| Crystal | Symmetry | Case | Functional | Remark | Net spin on the atom (in its Voronoi cell) [electrons] | Net p spin on the atom (in its PAW sphere) [electrons] |
|---|---|---|---|---|---|---|
| monoclinic hafnium oxide | P21/c, No. 14 | Si_Hf–Si_Hf pair, charge -1, spin 1/2, about C1 symmetry, nucleus: Si with 4 O at 1.66 to 1.72 Å, part of the defect, 3.97 Å from the atom with the most spin | HSE06 | this charge is never the stable one | 0.002 | 0.001 |